Ni2HfGeO6 (R3)
functional: r²SCAN+U
occupation n_3d per Ni atom: 8.2
VBM-referenced center of mass of the occupied Ni 3d partial DOS: -2.61 eV
occupation n_5d per Hf atom: 1.7
VBM-referenced center of mass of the occupied Hf 5d partial DOS: -4.05 eV
occupation n_4s per Ge atom: 0.6
VBM-referenced center of mass of the occupied Ge 4s partial DOS: -7.97 eV

bismuth oxyselenide (C2/c)
functional: r²SCAN+rVV10
occupation n_6s per Bi atom: 1.8
VBM-referenced center of mass of the occupied Bi 6s partial DOS: -9.14 eV
occupation n_6p per Bi atom: 1.6
VBM-referenced center of mass of the occupied Bi 6p partial DOS: -3.68 eV
occupation n_2p per O atom: 5.0
VBM-referenced center of mass of the occupied O 2p partial DOS: -3.12 eV

Tl2SrP2O6 (C2/m)
functional: r2SCAN
occupation n_2p per O atom: 5.0
VBM-referenced center of mass of the occupied O 2p partial DOS: -2.87 eV

LiRh4In3 (I4/mmm)
functional: r2SCAN
occupation n_4d per Rh atom: 8.5
occupied Rh 4d band center relative to the Fermi level: -1.94 eV
occupation n_5s per In atom: 1.0
occupied In 5s band center relative to the Fermi level: -6.32 eV
occupation n_5p per In atom: 2.0
occupied In 5p band center relative to the Fermi level: -3.43 eV

Sc10Si3Sb3 (P-62m)
functional: r2SCAN
occupation n_3d per Sc atom: 1.9
occupied Sc 3d band center relative to the Fermi level: -1.75 eV
occupation n_3p per Si atom: 3.4
occupied Si 3p band center relative to the Fermi level: -2.46 eV
occupation n_5s per Sb atom: 1.5
occupied Sb 5s band center relative to the Fermi level: -10.40 eV

Mn4OF8 (Cc)
functional: r²SCAN+U
occupation n_3d per Mn atom: 5.0
VBM-referenced center of mass of the occupied Mn 3d partial DOS: -2.75 eV
occupation n_2p per O atom: 5.0
VBM-referenced center of mass of the occupied O 2p partial DOS: -3.06 eV
occupation n_2p per F atom: 5.7
VBM-referenced center of mass of the occupied F 2p partial DOS: -4.28 eV

La2Rh2In (P4/mbm)
functional: r2SCAN
occupation n_5d per La atom: 2.1
occupied La 5d band center relative to the Fermi level: -2.28 eV
occupation n_4f per La atom: 0.2
occupied La 4f band center relative to the Fermi level: -1.62 eV
occupation n_4d per Rh atom: 8.4
occupied Rh 4d band center relative to the Fermi level: -2.08 eV

C13H15Cl2NO3Ru (P-1)
functional: r²SCAN+rVV10
occupation n_2p per N atom: 4.0
VBM-referenced center of mass of the occupied N 2p partial DOS: -6.44 eV
occupation n_1s per H atom: 0.6
VBM-referenced center of mass of the occupied H 1s partial DOS: -6.54 eV
occupation n_4d per Ru atom: 6.7
VBM-referenced center of mass of the occupied Ru 4d partial DOS: -1.46 eV

Sr8Sc (I4/mmm)
functional: r2SCAN
occupation n_3d per Sc atom: 1.7
occupied Sc 3d band center relative to the Fermi level: -0.40 eV

Cu3Fe2(SeO3)6 (P21/c)
functional: r²SCAN+U
occupation n_3d per Cu atom: 9.2
VBM-referenced center of mass of the occupied Cu 3d partial DOS: -3.41 eV
occupation n_3d per Fe atom: 5.6
VBM-referenced center of mass of the occupied Fe 3d partial DOS: -5.91 eV
occupation n_4p per Se atom: 2.1
VBM-referenced center of mass of the occupied Se 4p partial DOS: -4.99 eV

Mn2CrSe3S (Cm)
functional: r2SCAN
occupation n_3p per S atom: 4.8
occupied S 3p band center relative to the Fermi level: -3.58 eV

CsK2Ho(PO4)2 (P-3m1)
functional: r2SCAN
occupation n_3p per P atom: 1.1
VBM-referenced center of mass of the occupied P 3p partial DOS: -4.72 eV
occupation n_2p per O atom: 5.1
VBM-referenced center of mass of the occupied O 2p partial DOS: -2.41 eV

Zr6VAs2 (P-62m)
functional: r2SCAN
occupation n_4d per Zr atom: 3.1
occupied Zr 4d band center relative to the Fermi level: -1.75 eV
occupation n_3d per V atom: 4.0
occupied V 3d band center relative to the Fermi level: -1.45 eV
occupation n_4s per As atom: 1.5
occupied As 4s band center relative to the Fermi level: -11.69 eV

NiRu2Al3 (Cmmm)
functional: r2SCAN
occupation n_3d per Ni atom: 8.9
occupied Ni 3d band center relative to the Fermi level: -1.89 eV
occupation n_4d per Ru atom: 7.7
occupied Ru 4d band center relative to the Fermi level: -2.32 eV
occupation n_3p per Al atom: 2.1
occupied Al 3p band center relative to the Fermi level: -3.97 eV

La2Rh4InSn3 (P-4m2)
functional: r2SCAN
occupation n_5p per Sn atom: 2.6
occupied Sn 5p band center relative to the Fermi level: -3.04 eV

Ag2ZnGeTe4 (I-4)
functional: r²SCAN+rVV10
occupation n_4d per Ag atom: 9.9
VBM-referenced center of mass of the occupied Ag 4d partial DOS: -4.07 eV
occupation n_3d per Zn atom: 10
VBM-referenced center of mass of the occupied Zn 3d partial DOS: -7.28 eV
occupation n_4s per Ge atom: 1.4
VBM-referenced center of mass of the occupied Ge 4s partial DOS: -9.70 eV

K3OsO4(OH)2 (P21/m)
functional: r2SCAN
occupation n_3p per K atom: 6.0
VBM-referenced center of mass of the occupied K 3p partial DOS: -13.14 eV
occupation n_5d per Os atom: 4.8
VBM-referenced center of mass of the occupied Os 5d partial DOS: -6.29 eV
occupation n_2p per O atom: 4.9
VBM-referenced center of mass of the occupied O 2p partial DOS: -3.61 eV

C20H15NO (P-1)
functional: r²SCAN+rVV10
occupation n_2p per N atom: 2.6
VBM-referenced center of mass of the occupied N 2p partial DOS: -6.77 eV

KLiWO4·H2O (Pbca)
functional: r2SCAN
occupation n_3p per K atom: 6.0
VBM-referenced center of mass of the occupied K 3p partial DOS: -10.69 eV
occupation n_5d per W atom: 3.2
VBM-referenced center of mass of the occupied W 5d partial DOS: -2.98 eV
occupation n_2p per O atom: 4.9
VBM-referenced center of mass of the occupied O 2p partial DOS: -1.66 eV

NaCO2Cl (C2/m)
functional: r2SCAN
occupation n_2p per C atom: 1.7
VBM-referenced center of mass of the occupied C 2p partial DOS: -6.65 eV
occupation n_2p per O atom: 4.5
VBM-referenced center of mass of the occupied O 2p partial DOS: -5.21 eV
occupation n_3p per Cl atom: 5.8
VBM-referenced center of mass of the occupied Cl 3p partial DOS: -0.48 eV

Cs3ThNp2Se6 (C2/m)
functional: r²SCAN+rVV10
occupation n_5f per Np atom: 4.1
occupied Np 5f band center relative to the Fermi level: -1.82 eV
occupation n_4p per Se atom: 4.7
occupied Se 4p band center relative to the Fermi level: -3.99 eV

LaGa3 (C2/m)
functional: r2SCAN
occupation n_4p per Ga atom: 2.0
occupied Ga 4p band center relative to the Fermi level: -3.34 eV

C10H18N4O6 (P-1)
functional: r²SCAN+rVV10
occupation n_2p per N atom: 3.9
VBM-referenced center of mass of the occupied N 2p partial DOS: -5.07 eV

BaAg2TiO4 (I222)
functional: r2SCAN
occupation n_4d per Ag atom: 9.8
VBM-referenced center of mass of the occupied Ag 4d partial DOS: -3.35 eV
occupation n_5p per Ba atom: 5.9
VBM-referenced center of mass of the occupied Ba 5p partial DOS: -12.53 eV
occupation n_3d per Ti atom: 2.1
VBM-referenced center of mass of the occupied Ti 3d partial DOS: -4.08 eV

V7Te12 (C2/m)
functional: r²SCAN+rVV10
occupation n_3d per V atom: 3.9
occupied V 3d band center relative to the Fermi level: -1.62 eV
occupation n_5s per Te atom: 1.8
occupied Te 5s band center relative to the Fermi level: -11.28 eV
occupation n_5p per Te atom: 4.3
occupied Te 5p band center relative to the Fermi level: -2.94 eV

YMgZn11 (C2/m)
functional: r2SCAN
occupation n_4d per Y atom: 3.1
occupied Y 4d band center relative to the Fermi level: -2.03 eV
occupation n_3d per Zn atom: 10
occupied Zn 3d band center relative to the Fermi level: -7.74 eV

Au2InSb (R-3m)
functional: r2SCAN
occupation n_5d per Au atom: 9.6
occupied Au 5d band center relative to the Fermi level: -4.75 eV
occupation n_5s per In atom: 1.5
occupied In 5s band center relative to the Fermi level: -5.19 eV
occupation n_5p per In atom: 1.9
occupied In 5p band center relative to the Fermi level: -3.58 eV

TlAg(SO4)2 (C2/m)
functional: r2SCAN
occupation n_3p per S atom: 1.2
VBM-referenced center of mass of the occupied S 3p partial DOS: -7.16 eV
occupation n_2p per O atom: 4.8
VBM-referenced center of mass of the occupied O 2p partial DOS: -4.04 eV

YbSiF7 (P21)
functional: r2SCAN
occupation n_2p per F atom: 5.6
VBM-referenced center of mass of the occupied F 2p partial DOS: -3.10 eV

SrPt2GaSn (P21/m)
functional: r2SCAN
occupation n_5s per Sn atom: 1.5
occupied Sn 5s band center relative to the Fermi level: -7.83 eV
occupation n_5p per Sn atom: 2.9
occupied Sn 5p band center relative to the Fermi level: -3.40 eV

Hf2IrGa (P21/m)
functional: r2SCAN
occupation n_5d per Hf atom: 2.9
occupied Hf 5d band center relative to the Fermi level: -2.68 eV
occupation n_5d per Ir atom: 7.8
occupied Ir 5d band center relative to the Fermi level: -3.50 eV
occupation n_4s per Ga atom: 1.2
occupied Ga 4s band center relative to the Fermi level: -6.95 eV

Cu2O(PO4) (Pnnm)
functional: r2SCAN
occupation n_3d per Cu atom: 9.1
VBM-referenced center of mass of the occupied Cu 3d partial DOS: -2.54 eV
occupation n_3p per P atom: 1.0
VBM-referenced center of mass of the occupied P 3p partial DOS: -5.95 eV
occupation n_2p per O atom: 5.0
VBM-referenced center of mass of the occupied O 2p partial DOS: -3.95 eV